{"compound": "loss of one H atom from adsorbed NH2NH to the Rh(111) surface, leaving NHNH* and H*, at a fluorine precoverage of 11.9 atoms per nm²", "system": "slab area 1.01 × 10⁻¹⁴ cm² per cell", "method": "rev-vdW-DF2", "remark": "this method missed its lab check on clean surfaces' barriers; the barrier may be too high, as the path starts above the reactants' lowest state", "transition-state energy relative to the adsorbed reactant [eV]": 2.83, "activation barrier for the back reaction starting from separately adsorbed products [eV]": 1.54, "ΔE_TS relative to the clean surface (gas-phase reference for both) [eV]": 0.99}
{"compound": "Ir(111) with a terrace Br coverage of 1.0 nm⁻²", "system": "etch step *Ir + *Br → IrBr(g) (the Ir is an adatom, and takes Br from the terrace), periodic surface cell, 1.02 nm² in area", "method": "r2SCAN+rVV10", "remark": "not checked against measurements", "reaction energy to the adsorbed products, before desorption [eV]": -0.33, "reaction energy to the adsorbed product in its most stable configuration found [eV]": -0.77}
{"compound": "clean amorphous InGaZnO4", "system": "Cl atom (bonded to 2 Zn of the surface) of reacted MoO2Cl2 (split into ClMoO2 (on Ga and O) and Cl (on Zn)), at a coverage of 0.86/nm²", "method": "PBEsol ΔSCF on r2SCAN+rVV10 geometries", "remark": "not checked against measurements; one small patch, and a learned potential made the glass; other products may be lower", "ΔE_B(Cl 2p3/2) relative to Mo-bonded Cl in MoO2Cl2 gas [eV]": -1.95}
{"compound": "elementary step HCOOH* → CHOH* + O* on O-covered Mo(110) with 10.7 preadsorbed O atoms per nm²", "system": "slab area 1.12 × 10⁻¹⁴ cm² per cell", "method": "optB88-vdW//rev-vdW-DF2", "remark": "the same calculation in rev-vdW-DF2 missed its lab check on clean surfaces' barriers; the layer has a lower arrangement that the search missed; the barrier may be far too high, as the path may not begin at the reactant's lowest pose; counts from the reactant's rearranged layer; the top may be too high, as its layer is in a higher form than the reactant's", "activation barrier for the back reaction starting from separately adsorbed products [eV]": 2.06, "ΔE_TS relative to the clean surface (gas-phase reference for both) [eV]": 1.34}
{"compound": "EI fragmentation pathway TeCl + e⁻ → Te⁺ + Cl + 2e⁻ (gas phase)", "method": "r2SCAN-D4//ωB97X-D3(BJ)", "remark": "not checked against measurements", "0 K thermochemical threshold energy [eV]": 11.75}
{"compound": "surface-fluorinated wurtzite ZnO(10-10), θ(F) = 11.9 nm⁻²", "system": "reaction Zn(N2H4)* + 2 F* → Zn vacancy + ZnF2(N2H4)(g) at a top Zn atom (originally bonded to 4 F and 1 O), periodic surface cell, 1.34 nm² in area", "method": "HSE06-D3(BJ)//r2SCAN+rVV10", "remark": "not checked against measurements; the surface is metastable, as it has a lower form", "etch product desorption energy [eV]": 2.86}
{"compound": "clean Cu(111) surface", "system": "trichloro(cyclopentadienyl)hafnium adsorbed on a full inhibitor layer of acetylacetone (enol) (bound by Hacac → C5H7O2* + ½ H2; 2.7 per nm²), 1.48 nm² of surface per supercell", "method": "optB88-vdW//r2SCAN+rVV10", "remark": "not checked against measurements; it binds more strongly between the inhibitors; the inhibitors move aside, over an unknown barrier", "molecular ΔE_ads (negative for binding) [eV]": -0.81}
{"compound": "a single Cu adatom on Ta(110) with Ti in a quarter of its top layer", "method": "PBEsol", "remark": "the added element's arrangement is assumed", "shortest interatomic distance to Ta at the equilibrium adsorption site (lowest in energy) [Å]": 2.56, "Δz from the clean surface's topmost atom, at the most stable binding site [Å]": 1.86, "atoms-in-molecules (AIM) charge at the lowest-energy site [e]": -0.46, "size of the adatom's Hirshfeld spin moment at its lowest-energy binding site [μB]": 0.00}